Calculated properties

Within MS-PBEl, La3Ni2N3P2 in I4/mmm, tetragonal (remark: doubtful: it includes the strain energy of another functional's geometry) is found to have a formation energy from the elements of -1.18 eV per atom. Within MACE-MPA-0 (machine-learned potential), Gd2CoAl4Sn2 in I4/mmm, tetragonal is found to have a formation energy from the elements of -0.56 eV per atom. Within PBEsol, Ni6Al in R-3, rhombohedral is found to have a formation energy from the elements of -0.09 eV per atom. Within LDA, Fe2Al3Sn in Fd-3m, cubic (remark: doubtful: it includes the strain energy of another functional's geometry) is found to have a formation energy from the elements of -0.18 eV per atom.